At the DFT-PBEsol level, Ag_Mg in MgPt5As (P4/mmm) (substituted fraction x = 1/4) shows a substitution energy E_sub of 2.94 eV.
According to hybrid DFT (HSE06), Fe substituting for Mn in Sc2MnS4 (C2/m) (1 in 4) has a substitution energy E_sub of 0.80 eV.